First-principles data

Within B3LYP-D4/C-PCM with no outer waters, aqueous [Hf(C5H7NO4)(OH)2(H2O)2] (distorted pentagonal bipyramidal, singlet, ligand bound by 1 amine N and 2 carboxyl O; ligand, in any protonation state: L-glutamate) is found to have a minimum Hf–O_carboxyl bond distance of 2.119 Å, a longest bonded Hf–O(carboxy) distance of 2.184 Å, a Hf–N_amine bond distance of 2.419 Å, a min. bond length (Hf-OH) of 2.002 Å, a longest Hf–O(hydroxo) distance of 2.037 Å and a length of the shortest Hf–OH₂ bond of 2.300 Å.